Compound, Space group, Theory, Result
Hf2Fe, I4/mcm, r²SCAN, max. atomic-sphere spin moment m_s 1.09 μB
CoTi₂O₅, C2/c, r2SCAN+U, "max. atomic-sphere spin moment m_s 2.61 μB; altermagnetic stabilisation energy, min E_other − min E_AM -0.4 meV per magnetic atom"
Na₅UO₅, C2/m, r2SCAN+U, max. atomic-sphere spin moment m_s 0.90 μB
CuGaRhO₄, Imma, r2SCAN+U, max. atomic-sphere spin moment m_s 0.58 μB
La₁₀GaSi₅, C2, r²SCAN, max. atomic-sphere spin moment m_s 0.09 μB
Ti₈CrGa₂, Immm, r²SCAN, max. atomic-sphere spin moment m_s 1.45 μB
TlMnF6, P-1, r2SCAN+U, max. atomic-sphere spin moment m_s 3.29 μB
Na₂Cr₂TiS₆, C2/m, r²SCAN, max. atomic-sphere spin moment m_s 2.72 μB
Y₈Sc, I4/mmm, r²SCAN, max. atomic-sphere spin moment m_s 0.40 μB
NiPdGaF₆, C2/c, r2SCAN+U, "max. atomic-sphere spin moment m_s 1.74 μB; altermagnetic stabilisation energy, min E_other − min E_AM -70 meV per magnetic atom"
MgNb4VO12, P1, r2SCAN+U, max. atomic-sphere spin moment m_s 2.04 μB
Mn₆Ge₂N, P4̄m2, r²SCAN, "max. atomic-sphere spin moment m_s 3.65 μB; altermagnetic stabilisation energy, min E_other − min E_AM -8.1 meV per magnetic atom"